Calculated properties

| Compound | Space group | Case | Method | Result |
|---|---|---|---|---|
| W2Pt3 | P3m1 | at 12 GPa | PET-OMat-S (machine-learned potential) | volume 15.1 Å³/atom |
| MoNi9As2 | P4/mmm | +2.4% biaxial strain in the (110) plane | PBEsol+DMFT | largest lasting moment of a d shell in the paramagnet 0.294 μB; largest instantaneous moment of a d shell 1.804 μB; mass enhancement of the quasiparticles 1.515 |